Computed values

formula & symmetry & method & result \\
\hline
Ir$_5$CuAl$_4$ & P4/mmm, no. 123 & r²SCAN & V/N 13.3 Å3/atom \\
bismuth(V) fluoride & C2/c, no. 15 & r2SCAN+rVV10 & formation enthalpy -1.96 eV atom⁻¹ \\
Fe3AuN & Pm-3m & r²SCAN & absorption cross section per particle volume (C$_{abs}$/V) for a small sphere immersed in water, 400 to 700 nm 14 μm²/μm³; absorption cross section per particle volume (C$_{abs}$/V) for a small sphere immersed in water, 700 to 1350 nm 6.2 μm²/μm³ \\
Mg$_2$RhCu$_3$ & R$\bar{3}$m, no. 166 & r²SCAN & nearest-neighbour Cu–Cu distance 2.41 Å; NN Rh–Cu separation 2.56 Å; NN Mg–Rh separation 2.83 Å \\